Calculated properties

According to r²SCAN, an O atom (bonded to 1 In, 1 Ga and 1 Zn; 3.41 Å from the defect) at interstitial H (charge -1; as a hydroxyl; nearest metals Ga at 2.3 Å, Zn at 2.6 Å, In at 2.8 Å, In at 2.8 Å and Zn at 2.9 Å) in InGaZnO4 (amorphous, low density, 5.53 g/cm³) (remark: such values missed their lab check; a learned potential made the glass; it may ionize in a larger cell; metals trap two of the electrons, and in HSE06 such forms are almost never as stable as charge +1; includes a lasting rearrangement of the glass) has a ¹⁷O quadrupolar coupling constant C_Q of 5.99 MHz and an asymmetry ηQ of the quadrupole coupling tensor of 0.56.
At the r²SCAN+rVV10 level, the reaction [C2H6N]* + MoCl5 → Cl* + [C2H6N]MoCl4 at a full inhibitor layer of (dimethylamino)trimethylsilane (bound by SiMe3(NMe2) → SiC3H9* + C2H6N*; 0.7 per nm²) on dried amorphous SiO2 surface exposing strained Si sites (free OH density 1.4 nm⁻²) (simulation cell cross-section 1.45 nm²) (remark: one patch of a glass that a learned potential made; the slab has a lower form) shows a TS bond length of the reacting Mo–N pair of 2.05 angstrom, a TS bond length of the reacting Cl–Si pair of 2.20 angstrom, a TS bond length of the reacting Mo–Cl pair of 2.61 angstrom and a TS bond length of the reacting N–Si pair of 2.38 angstrom.